Simulation summary

| formula | system | method | remark | principal ²⁹Si hyperfine value (smallest in size) [MHz] | principal ²⁹Si hyperfine value (middle in size) [MHz] | principal ²⁹Si hyperfine value (largest in size) [MHz] |
|---|---|---|---|---|---|---|
| 4H-SiC | pair made of Si on the C site and a native C interstitial, 4H polytype, charge +1, spin 1/2, on the quasi-cubic site of C, about Cs symmetry, nucleus: Si with 3 C at 1.85 to 1.87 Å and 1 Si at 2.18 Å, 2.93 Å from the atom with the most spin, mean of 2 alike | HSE06 | this charge is never the stable one; the isotropic part lacks core polarization | -49.7 | -50.6 | -68.5 |